Computed values

## MnSc2HfS6 (R3), at 600 K
r2SCAN results
lattice contribution to the thermal conductivity: 1.4 W/(m·K)
lattice contribution to thermal conductivity in the isotopically pure limit: 1.4 W/(m·K)
lattice contribution to the thermal conductivity with 100 nm grains: 1.2 W/(m·K)
phonon thermal diffusivity Dph: 0.74 mm²/s
isochoric heat capacity per unit volume: 1.94 MJ/(m³ K)
heat-capacity-weighted anharmonic phonon linewidth as a percentage of frequency: 6.0

## SnRhTi (Cm), for T = 300 K
r2SCAN results
κL,a: 8.2 W/(m·K)
κL,b: 9.3 W/(m·K)
lattice thermal conductivity κl in the c direction: 6.4 W/(m·K)